First-principles data

At the DFT (r2SCAN) level, BeHgS2 (Cm, monoclinic) (remark: without LO-TO splitting) shows a highest phonon wavenumber at q = 0 (without LO–TO splitting) of 548 cm⁻¹.